{"compound": "Mo2Co2PtNi", "space_group": "P4/mmm", "method": "r²SCAN+rVV10", "remark": "doubtful: it includes the strain energy of another functional's geometry", "ΔHf [eV per atom]": 0.2}